First-principles data

compound & space group & theory & k (film, λ = 193 nm) & n (film, λ = 193 nm) & thickness for OD 3 at 193 nm [nm] \\
\hline
La$_{5}$Sn$_{3}$ & P6$_{3}$/mcm, no. 193 & r²SCAN+rVV10, with independent particles & 2.15 & 0.90 & 53 \\